Calculated properties

1. β-Ga2O3, vacancy-F pair (V_{Ga}–F_{O}), mean bond lengths 1.84 Å to the 4 O neighbours of the Ga site and 1.91 Å to the 3 Ga neighbours of the O site, net magnetization 2 μB at charge 0 and 1 μB at charge -1: r²SCAN (remark: the host also self-traps holes; from an extrapolated curve; such barriers missed their lab check, and real ones can be far lower) classical hole-capture energy barrier from the crossing of the configuration-coordinate curves, initial charge -1 0.02 eV, Marcus barrier for valence-band hole capture by the -1 charge state 0.05 eV
2. inward migration of C at Si-terminated MnP-type RhSi(011), b < a < c, 1.3 C/nm², surface to ≤ 2.15 Å subsurface, most stable sites: r²SCAN+rVV10 on rescaled rev-vdW-DF2 geometries (remark: not checked against measurements; a lower route may have been missed) energy barrier for the entire pathway, neglecting zero-point vibrational energy 1.82 eV